Formula; Symmetry; System; Theory; Remark; Result
rhombohedral MnIn₂HfO₆; R3, #146; -; PBEsol+DMFT; -; "largest screened d-shell local moment in the paramagnetic phase 4.853 μB; maximum instantaneous local moment of a d shell 4.868 μB"
CaSn2O4; Imma; As substituting for Sn (2-fold site), 25% As; DFT-LDA; -; "total magnetic moment per cell 1 μB; max. atomic spin moment ms 0.760 μB"
cubic NiBi₂; Pa-3, #205; lead dopant on a bismuth site, substitution level 1/16; HSE06 hybrid DFT; -; density of states N(E) averaged over approximately EF ± 0.4 eV 0.408 states/eV per atom
Hf3W3C4Si2; P3m1; Nb substituting for Hf (site 2 of 3), 11.1% Nb; r2SCAN meta-GGA; -; lattice constant c 17.56 Å
trigonal Ti₃AgS₆; P-31c, #163; phosphorus dopant on a sulfur site, substitution level 1/24; DFT (PBEsol); -; density of states N(E) averaged over approximately EF ± 0.4 eV 0.369 states/eV per atom
Ca2PF; Pmmn; (100) surface, 9.6 Å film; PBEsol+D3(BJ); -; WF 3.24 eV
V2Ru3Ir3; Pm; neutral Ir vacancy (site 1 of 3), 32-atom cell; HSE06 hybrid DFT; -; density of states N(E) averaged over approximately EF ± 0.4 eV 0.647 states/eV per atom
orthorhombic ordered Cd₀.₆Zn₀.₄S₀.₆Se₀.₄ (100); Imm2, #44; 4.0 Å slab; HISS; -; calculated band gap 3.30 eV
cubic Cs₂KIrO₆; Fm-3m, #225; chlorine dopant on an oxygen site, substitution level 1/24; SevenNet-l3i5 (machine-learned potential); -; substitution energy E_sub -2.27 eV
orthorhombic TiVO₄ (100); Pmma, #51; 3.8 Å slab; HSE06 hybrid DFT; doubtful: the result may have an error that comes from the set-up or the analysis; max. atomic spin moment ms 0.811 μB
monoclinic Sc₃Bi₂Te; C2/c, #15; -; r2SCAN meta-GGA; -; density of states N(E) averaged over approximately EF ± 0.4 eV 0.501 states/eV per atom
L12 NbRh₃ (111); -; 6.7 Å slab; HSE12+SOC; -; calculated band gap 0.00 eV
Sr3HfNb2O9; P4/mmm; neutral Sr vacancy (site 1 of 2), 30-atom cell, from the pure elements; DFT (PBEsol); -; energy of formation 2.46 eV
orthorhombic Pd₃B; Pnma, #62; nickel dopant on a palladium site (14-fold site), substitution level 1/24; DFT (PBEsol); -; density of states N(E) averaged over approximately EF ± 0.4 eV 0.416 states/eV per atom
tetragonal ZrInN₂; P4/nmm, #129; -; optB88-vdW; -; density of states N(E) averaged over approximately EF ± 0.4 eV 0.189 states/eV per atom
monoclinic PbSnSeTe; P2/m, #10; neutral tellurium antisite on the tin site, relative to the pure elements, supercell of 32 atoms; WC; doubtful: it includes the strain energy of another functional's geometry; energy of formation 1.48 eV